Computed values

[r²SCAN+rVV10] arsenic-sulfur glass (21 at.% As and 79 at.% S) (remark: a learned potential made the glass): mean Born charge (As) = 1.68 e, mean Born charge (S) = -0.46 e
[r²SCAN+rVV10] Pb-doped TiO2 glass (17 cation % Pb) (remark: a learned potential made the glass): mean Born charge (O) = -2.69 e, mean Born charge (Pb) = 3.45 e, mean Born charge (Ti) = 5.22 e
[r²SCAN+rVV10] Si26.8Mg8.7B3.9O45.4N15.1 glass (remark: a learned potential made the glass): mean Born charge (B) = 2.06 e, mean Born charge (Mg) = 2.04 e, mean Born charge (N) = -2.03 e, mean Born charge (O) = -1.75 e, mean Born charge (Si) = 3.17 e
[r²SCAN+rVV10] Si/Sn-doped In2O3 glass (6 cation % Si and 6 cation % Sn) (remark: a learned potential made the glass): mean Born charge (In) = 3.26 e, mean Born charge (O) = -2.11 e, mean Born charge (Si) = 3.31 e, mean Born charge (Sn) = 3.91 e
[r²SCAN+rVV10] amorphous Si34Ti7Te59 oxide (remark: a learned potential made the glass): mean Born charge (O) = -2.03 e, mean Born charge (Si) = 3.74 e, mean Born charge (Te) = 4.19 e, mean Born charge (Ti) = 4.67 e
[r²SCAN+rVV10] Al-La-Hf-O glass (cation ratio Al:La:Hf = 38:32:30) (remark: a learned potential made the glass): mean Born charge (Al) = 2.80 e, mean Born charge (Hf) = 4.65 e, mean Born charge (La) = 4.11 e, mean Born charge (O) = -2.28 e
[r²SCAN+rVV10] Hf-Si-La-O glass (cation ratio Hf:Si:La = 52:26:22) (remark: a learned potential made the glass): mean Born charge (Hf) = 4.81 e, mean Born charge (La) = 4.20 e, mean Born charge (O) = -2.29 e, mean Born charge (Si) = 3.42 e
[r²SCAN+rVV10] Zn-Ga-O glass (cation ratio Zn:Ga = 52:48) (remark: a learned potential made the glass): mean Born charge (Ga) = 2.86 e, mean Born charge (O) = -1.98 e, mean Born charge (Zn) = 2.10 e
[r²SCAN+rVV10] amorphous Hf37La31Al25Zr7 oxynitride with 22% N (remark: a learned potential made the glass): mean Born charge (Al) = 2.77 e, mean Born charge (Hf) = 4.53 e, mean Born charge (La) = 4.18 e, mean Born charge (N) = -2.95 e, mean Born charge (O) = -2.49 e, mean Born charge (Zr) = 4.74 e
[r²SCAN+rVV10] Si29.3Ca8.8O50.7N11.1 glass (remark: a learned potential made the glass): mean Born charge (Ca) = 2.37 e, mean Born charge (N) = -2.08 e, mean Born charge (O) = -1.77 e, mean Born charge (Si) = 3.14 e
[r²SCAN+rVV10] Al-doped SiO2 glass (18 cation % Al) (remark: a learned potential made the glass): mean Born charge (Al) = 2.66 e, mean Born charge (O) = -1.62 e, mean Born charge (Si) = 3.18 e
[r²SCAN+rVV10] Ta-La-Al-O glass (cation ratio Ta:La:Al = 60:23:17) (remark: a learned potential made the glass): mean Born charge (Al) = 3.15 e, mean Born charge (La) = 4.39 e, mean Born charge (O) = -2.34 e, mean Born charge (Ta) = 5.63 e
[r²SCAN+rVV10] Si-La-Nb-Al-O glass (cation ratio Si:La:Nb:Al = 43:24:19:14) (remark: a learned potential made the glass): mean Born charge (Al) = 2.85 e, mean Born charge (La) = 4.13 e, mean Born charge (Nb) = 5.14 e, mean Born charge (O) = -2.01 e, mean Born charge (Si) = 3.35 e
[r²SCAN+rVV10] germanium-tellurium-selenium-sulfur glass (13 at.% Ge, 11 at.% Te, 27 at.% Se and 49 at.% S) (remark: a learned potential made the glass): mean Born charge (Ge) = 2.56 e, mean Born charge (S) = -0.77 e, mean Born charge (Se) = -0.24 e, mean Born charge (Te) = 0.82 e
[r²SCAN+rVV10] amorphous As31Ge16Se53 (remark: a learned potential made the glass): mean Born charge (As) = 1.01 e, mean Born charge (Ge) = 2.32 e, mean Born charge (Se) = -1.29 e
[r²SCAN+rVV10] HZO glass (Zr:Hf = 83:17) (remark: a learned potential made the glass): mean Born charge (Hf) = 5.13 e, mean Born charge (O) = -2.57 e, mean Born charge (Zr) = 5.14 e